First-principles data

Q: What does SevenNet-0 (machine-learned potential) give for BaNi3P2 (C2/m)?
A: The compression modulus is 95 GPa.

Task: estimate the MS0 result for a neutral Ge-on-Co antisite (6-fold site) in Ti4Co7Ge3Si3 (R3m) (34-atom cell, from the pure elements) (remark: doubtful: it includes the strain energy of another functional's geometry).
Answer: defect formation energy 4.48 eV

Q: What does HSE06 hybrid DFT give for the neutral Zn vacancy (next to 4 Rh and 4 Zn) in Sr2Rh5Zn5 (Pmmm) (24-atom cell, from the pure elements) (remark: doubtful: it includes the strain energy of another functional's geometry)?
A: The defect formation energy is 1.79 eV.

Task: estimate the DFT (PBEsol) result for Ba2Y2Ge2O (I4/mmm).
Answer: formation energy per atom -1.45 eV/atom

Task: estimate the vdW-DF2 result for the Pd5Ni(10-10) surface (R32) (8.1 Å film) (remark: doubtful: it includes the strain energy of another functional's geometry).
Answer: E_surf 1.19 J/m2

Task: estimate the r2SCAN meta-GGA result for Rb substituting for K (12-fold site) in K3CrO8 (I-42m) (1 in 6).
Answer: total spin magnetic moment of the cell 2 Bohr magnetons and largest atomic spin magnetic moment 1.120 Bohr magnetons

Q: What does r2SCAN+SOC give for NbMoWPt2Si6 (Cm)?
A: The computed energy band gap is 0.00 eV.

Q: What does MACE-MPA-0 (machine-learned potential) give for Sn replacing Sb in Ba2ScSbO6 (Fm-3m) (1 in 4)?
A: The ΔE_sub is 0.91 eV.